When orthorhombic LiCuZrS3 (Cmcm) (biaxially strained by +1.5% in the (001) plane) is calculated with GGA-PBE, the distance from S to its farthest first-shell neighbor is 2.333 Å and the (001) out-of-plane strain is -0.398 %.